- Pnma CoB (001)/Imma Zn₂SnO₄ (011) [spinel (111)], fit 2: r²SCAN+rVV10 (remark: this method failed a lab check: work of separation) interfacial work of separation 3.14 J m⁻²
- P4mm BaTiO₃ (100)/P6₃/mmc InSe (0001): r²SCAN+rVV10 interfacial work of separation 0.338 J m⁻², closest atomic contact across the interface 2.98 Å, interface dipole 0.114 eV
- Fm3̄m Co₂FeAl (111)/Pna2₁ BeSiN₂ (010): r²SCAN+rVV10 (remark: this method failed a lab check: work of separation) interfacial work of separation 2.68 J m⁻²
- P41212 SiO2(001) on Aea2 Si2CN4(100), fit 2: r²SCAN+rVV10 interfacial work of separation 1.37 J m⁻², closest atomic contact across the interface 1.62 Å, interface dipole -0.0317 eV